Crystal, Case, Method, Remark, Activation energy relative to the separately adsorbed reactants [eV]
reaction Ru(tmm)(CO)3* + O* → Ru(tmm)(CO)2* + CO2* on Ru(0001) precovered with 5.0 O per nm², "1.59 nm² cell, tmm: trimethylenemethane", optB88-vdW//rev-vdW-DF2, the same calculation in rev-vdW-DF2 missed its lab check on clean surfaces' barriers, 1.32
reaction H2O* + I* → HI* + OH* on the Mo(110) surface, -, RPBE//rev-vdW-DF2, -, 1.42